Computed values

crystal, symmetry, functional, result
ErRhSn, "P-62m, No. 189", r2SCAN, average Bader volume per Er atom 15.5 Å^3; average Bader volume per Rh atom 23.0 Å^3; average Bader volume per Sn atom 22.7 Å^3
Nb₂Ru₅AlSi₂, "P4/mbm, No. 127", r2SCAN, average Bader volume per Nb atom 13.9 Å^3; average Bader volume per Ru atom 18.5 Å^3; average Bader volume per Al atom 5.6 Å^3; average Bader volume per Si atom 8.5 Å^3
LiSr3Cd, Cmcm, r2SCAN, average Bader volume per Li atom 5.2 Å^3; average Bader volume per Sr atom 32.4 Å^3; average Bader volume per Cd atom 83.0 Å^3
DyAl₃C₃, "P6₃/mmc, No. 194", r2SCAN, average Bader volume per Dy atom 14.0 Å^3; average Bader volume per Al atom 4.5 Å^3; average Bader volume per C atom 20.0 Å^3
breathing pyrochlore LiInCr₄S₈, -, r2SCAN, average Bader volume per Li atom 3.6 Å^3; average Bader volume per In atom 18.9 Å^3; average Bader volume per Cr atom 9.8 Å^3; average Bader volume per S atom 25.3 Å^3
Ca₁₂Pd₆Sn, "Im-3, No. 204", r2SCAN, average Bader volume per Ca atom 18.0 Å^3; average Bader volume per Pd atom 40.9 Å^3; average Bader volume per Sn atom 69.3 Å^3
Nb₆VRu₅, "Cmmm, No. 65", r2SCAN, average Bader volume per Nb atom 13.9 Å^3; average Bader volume per V atom 11.9 Å^3; average Bader volume per Ru atom 18.6 Å^3
La6Ru2PtCl3, C2/m, r²SCAN+rVV10, average Bader volume per La atom 24.5 Å^3; average Bader volume per Ru atom 30.2 Å^3; average Bader volume per Pt atom 33.6 Å^3; average Bader volume per Cl atom 30.7 Å^3